FeAsP (space group Pmn21) by r²SCAN → rms displacement of P along the a axis at 298 K 0.063 Å, u_rms(P) along b at 298 K 0.055 Å, square root of the c-axis mean-square displacement (MSD) of P at 298 K 0.057 Å
MgPdO3 (space group R3c) by r²SCAN → highest polar LO phonon frequency 654 cm^-1
Bi2P4O13 (space group C2/c), n-type carriers by HSE06+SOC → S at carrier concentration 1e+18 cm⁻³ and T = 300 K -667 uV/K, S at carrier concentration 1e+19 cm⁻³ and T = 300 K -468 uV/K, S at carrier concentration 1e+20 cm⁻³ and T = 300 K -269 uV/K, S at carrier concentration 1e+21 cm⁻³ and T = 300 K -69 uV/K
ZrOSe (space group P213) by HSE06 → ion-clamped dielectric constant 7.72, refractive index 2.78, linear birefringence 0.000, R (below E_g) 0.222, electronic polarizability 8.24 Å³ per formula unit
double perovskite MoMgBa2O6 by r²SCAN → highest lattice vibrational frequency 779 cm^-1, average phonon frequency ⟨ω⟩ 322 cm^-1, T_D derived from the average phonon frequency 618 K, largest frequency gap in the phonon band structure 61 cm^-1, zero-point energy 59.9 meV atom⁻¹, mass-specific isochoric heat capacity at 298 K 0.406 kJ/(kg K)
Sn3Ni20B6 (space group Fm-3m), B 1s core level, reference: ZrB2, in space group 191 by r²SCAN → binding energy relative to the Fermi level 187.78 eV, shift in binding energy -0.12 eV, initial-state CLS 0.24 eV, core-level shift due to final-state effects -0.36 eV
chalcopyrite CdGeAs2, n-type carriers by r2SCAN+SOC (remark: The undoped crystal's own electrons and holes change the coefficient by 10 μV/K or more up to 10¹⁸ per cm³ at 600 K and up to 10¹⁸ at 900 K, and the second set's often at heavier doping and lower temperature too. Those values hang on the gap, and on giving electrons and holes the same relaxation time. r2SCAN usually makes a gap too narrow. HSE06 gives these bands a gap of 0.52 eV) → largest ratio of power factor to scattering time at 600 K with a thermopower of at least 100 μV/K in magnitude 1.6 ×10¹⁰ W/(m K² s), largest ratio of power factor to scattering time at 900 K with a thermopower of at least 100 μV/K in magnitude 3.4 ×10¹⁰ W/(m K² s)
1T-ZrTe2 by r2SCAN+rVV10 → rms atomic displacement of zirconium per Cartesian direction at 298 K 0.097 Å, rms atomic displacement of tellurium per Cartesian direction at 298 K 0.090 Å